Cd₃S₂Te (Cc, #9)
functional: HSE06
theoretical density: 5.143 g/cc
nearest-neighbor distance averaged over all atoms: 2.597 Å
length of lattice vector a: 7.475 Å
length of lattice vector b: 12.97 Å
lattice constant c: 7.464 Å
β (conventional cell): 109.3 °

K2ZrTaN6 (Fm-3m)
functional: r²SCAN
theoretical density: 4.800 g/cc
nearest-neighbor distance averaged over all atoms: 2.247 Å
length of lattice vector a: 8.440 Å
average N-site bond length (2 nearest neighbors): 2.110 Å

Ge₃Cl₄Br₂ (P3̄m1, #164)
functional: r2SCAN+rVV10
theoretical density: 3.618 g/cc
nearest-neighbor distance averaged over all atoms: 2.708 Å
length of lattice vector a: 3.911 Å
lattice constant c: 18.00 Å
average Ge-site bond length (6 nearest neighbors): 2.721 Å

C₅H₄Cl₂OS₂ (C2/c, #15)
functional: r2SCAN+D3(BJ)
theoretical density: 1.800 g/cc
nearest-neighbor distance averaged over all atoms: 1.340 Å
length of lattice vector a: 14.52 Å
length of lattice vector b: 7.821 Å
lattice constant c: 7.293 Å
β (conventional cell): 106.6 °

Nb4W2CoNi (R-3m)
functional: r²SCAN
theoretical density: 11.21 g/cc
nearest-neighbor distance averaged over all atoms: 2.733 Å
length of lattice vector a: 4.480 Å
lattice constant c: 21.92 Å
average Ni-site bond length (8 nearest neighbors): 2.750 Å

Al₃Ir₈Mg₄Si (Pm3̄m, #221)
functional: r²SCAN
theoretical density: 13.18 g/cc
nearest-neighbor distance averaged over all atoms: 2.597 Å
length of lattice vector a: 6.035 Å
average Ir-site bond length (14 nearest neighbors): 2.787 Å

Ag₂GeS₂Te (Cmc2₁, #36)
functional: HSE06
theoretical density: 5.216 g/cc
nearest-neighbor distance averaged over all atoms: 2.383 Å
length of lattice vector a: 12.09 Å
length of lattice vector b: 7.290 Å
lattice constant c: 6.937 Å
average Ge-site bond length (2 nearest neighbors): 2.190 Å

PtLi₄O₄ (I4/m, #87)
functional: r²SCAN
theoretical density: 5.375 g/cc
nearest-neighbor distance averaged over all atoms: 1.938 Å
average Pt-site bond length (4 nearest neighbors): 1.932 Å

Ga₃Ni₄Cd (R3̄m, #166)
functional: r²SCAN
theoretical density: 9.061 g/cc
nearest-neighbor distance averaged over all atoms: 2.442 Å
length of lattice vector a: 4.109 Å
lattice constant c: 20.92 Å
average Cd-site bond length (14 nearest neighbors): 2.775 Å

C6H6N2OSe2 (P21)
functional: r2SCAN+D3(BJ)
theoretical density: 2.373 g/cc
nearest-neighbor distance averaged over all atoms: 1.254 Å
length of lattice vector a: 9.183 Å
length of lattice vector b: 4.614 Å
lattice constant c: 10.14 Å
β (conventional cell): 114.2 °

GaCrCo₂O₆ (R3, #146)
functional: PBEsol
theoretical density: 6.217 g/cc
nearest-neighbor distance averaged over all atoms: 1.905 Å
length of lattice vector a: 4.857 Å
lattice constant c: 13.16 Å
average Co-site bond length (6 nearest neighbors): 1.926 Å

Ag₂CaLi₂Sb₂ (R3̄m, #166)
functional: r²SCAN
theoretical density: 5.548 g/cc
nearest-neighbor distance averaged over all atoms: 2.851 Å
length of lattice vector a: 4.674 Å
lattice constant c: 24.36 Å
average Sb-site bond length (10 nearest neighbors): 3.019 Å

Ta₂PdTe₅Se (Cm, #8)
functional: r2SCAN+rVV10
theoretical density: 8.146 g/cc
nearest-neighbor distance averaged over all atoms: 2.666 Å
length of lattice vector a: 13.66 Å
length of lattice vector b: 3.561 Å
lattice constant c: 11.21 Å
β (conventional cell): 117.6 °

Pb₄BaTe₅ (Immm, #71)
functional: HSE06
theoretical density: 7.318 g/cc
nearest-neighbor distance averaged over all atoms: 3.251 Å
length of lattice vector a: 4.674 Å
length of lattice vector b: 6.631 Å
lattice constant c: 23.49 Å
average Te-site bond length (6 nearest neighbors): 3.316 Å

MgO (Fm3̄m, #225)
functional: r²SCAN
theoretical density: 3.626 g/cc
nearest-neighbor distance averaged over all atoms: 2.098 Å
length of lattice vector a: 4.195 Å
average Mg-site bond length (6 nearest neighbors): 2.098 Å
experiment: density 3.58 g/cm³ (magnesia), a = 4.211 Å (rock salt)

cubic CsPbCl3 (Pm-3m), -3% biaxial strain in the (001) plane
functional: PBEsol
theoretical density: 4.438 g/cc
nearest-neighbor distance averaged over all atoms: 2.965 Å
shortest Cs nearest-neighbour distance: 3.844 Å
distance from cesium to the furthest atom in its first coordination sphere: 3.921 Å
relative change in the (001) interplanar spacing: 0.871 %
experiment: unstrained CsPbCl3 (cubic perovskite, Pm-3m): density 4.168 g/cm³ (323 K, X-ray density)

Hg₂PbMgTe₄ (I4̄2m, #121)
functional: PBEsol
theoretical density: 6.396 g/cc
nearest-neighbor distance averaged over all atoms: 2.843 Å
length of lattice vector a: 6.682 Å
lattice constant c: 13.29 Å
average Pb-site bond length (4 nearest neighbors): 3.099 Å

In₂Lu₆O (Fm3̄m, #225), +2% biaxial strain in the (001) plane
functional: r²SCAN
theoretical density: 10.09 g/cc
nearest-neighbor distance averaged over all atoms: 2.577 Å
shortest In nearest-neighbour distance: 3.333 Å
distance from indium to the furthest atom in its first coordination sphere: 3.394 Å
relative change in the (001) interplanar spacing: -1.672 %

RbCsBr₂I₄ (R3̄m, #166)
functional: HSE06
theoretical density: 3.944 g/cc
nearest-neighbor distance averaged over all atoms: 3.026 Å
length of lattice vector a: 6.974 Å
lattice constant c: 26.57 Å
avg. 1NN shell distance (I site): 2.737 Å

NiFe (Pm3̄m, #221)
functional: PBEsol
theoretical density: 8.517 g/cc
nearest-neighbor distance averaged over all atoms: 2.439 Å
length of lattice vector a: 2.816 Å
average Ni-site bond length (8 nearest neighbors): 2.439 Å
experiment: NiFe (tetrataenite, P4/mmm): density 8.28 g/cm³

Al₃Co₂Ta (P4/mmm, #123)
functional: r²SCAN
theoretical density: 8.110 g/cc
nearest-neighbor distance averaged over all atoms: 2.509 Å
length of lattice vector a: 2.832 Å
lattice constant c: 9.698 Å
average Ta-site bond length (12 nearest neighbors): 2.845 Å

Cd5BeSe4Te2 (P3m1)
functional: PBEsol
theoretical density: 5.587 g/cc
nearest-neighbor distance averaged over all atoms: 2.578 Å
length of lattice vector a: 4.287 Å
lattice constant c: 21.33 Å
average Be-site bond length (4 nearest neighbors): 2.455 Å

Sc₃As₂Se (P3̄m1, #164)
functional: r²SCAN
theoretical density: 4.885 g/cc
nearest-neighbor distance averaged over all atoms: 2.710 Å
length of lattice vector a: 3.875 Å
lattice constant c: 9.506 Å
average Se-site bond length (6 nearest neighbors): 2.812 Å

InAlMn₂ (P4/mmm, #123)
functional: PBEsol
theoretical density: 7.166 g/cc
nearest-neighbor distance averaged over all atoms: 2.671 Å
length of lattice vector a: 4.489 Å
lattice constant c: 2.894 Å
average In-site bond length (8 nearest neighbors): 2.671 Å

Fe₂Mn₇O₆ (C2/m, #12)
functional: r²SCAN
theoretical density: 5.592 g/cc
nearest-neighbor distance averaged over all atoms: 2.018 Å
length of lattice vector a: 17.59 Å
length of lattice vector b: 2.847 Å
lattice constant c: 7.362 Å
β (conventional cell): 107.4 °

PdTiSc₂ (P4/mmm, #123)
functional: r²SCAN
theoretical density: 5.269 g/cc
nearest-neighbor distance averaged over all atoms: 2.885 Å
length of lattice vector a: 3.289 Å
lattice constant c: 7.114 Å
average Ti-site bond length (14 nearest neighbors): 3.174 Å

CdCsP₃O₆ (R3, #146)
functional: PBEsol
theoretical density: 3.790 g/cc
nearest-neighbor distance averaged over all atoms: 1.769 Å
length of lattice vector a: 9.388 Å
lattice constant c: 7.477 Å
average P-site bond length (2 nearest neighbors): 1.589 Å

NiTi (R3̄m, #166)
functional: r²SCAN
theoretical density: 6.402 g/cc
nearest-neighbor distance averaged over all atoms: 2.538 Å
length of lattice vector a: 2.888 Å
lattice constant c: 11.48 Å
minimum Ni–neighbor distance d_min: 2.538 Å
experiment: NiTi (phase not stated): density 6.45 g/cm³ (55-Nitinol, near-equiatomic)

Sc3CoPt2 (P4/mmm)
functional: PBEsol
theoretical density: 9.809 g/cc
nearest-neighbor distance averaged over all atoms: 2.762 Å
length of lattice vector a: 3.222 Å
lattice constant c: 9.521 Å
average Pt-site bond length (14 nearest neighbors): 2.978 Å

Au₂Li₂SeS (C2/m, #12), +1% biaxial strain in the (010) plane
functional: HSE06
theoretical density: 5.937 g/cc
nearest-neighbor distance averaged over all atoms: 2.402 Å
shortest Li nearest-neighbour distance: 2.437 Å

Sn₄NbS₈Se₂ (C2/m, #12)
functional: r2SCAN+D3(BJ)
theoretical density: 4.693 g/cc
nearest-neighbor distance averaged over all atoms: 2.548 Å
length of lattice vector a: 22.75 Å
length of lattice vector b: 3.620 Å
lattice constant c: 8.782 Å
β (conventional cell): 106.0 °

In₂Se (P6₃/mmc, #194), at 4 GPa
functional: r²SCAN
theoretical density: 6.764 g/cc
nearest-neighbor distance averaged over all atoms: 2.899 Å
minimum In–neighbor distance d_min: 2.899 Å
experiment: In2Se (phase not stated) at ambient pressure: density 6.17 g/cm³